At the r2SCAN+rVV10 level, Mn2FePtPd2 (P4mm) (remark: not the ground state) shows a reflectance at 589 nm of 54.70 %, a refractive index at 589 nm of 2.296, an extinction coefficient at 589 nm of 3.068, a refractive index at 193 nm of 1.090 and an extinction coefficient at 193 nm of 1.885.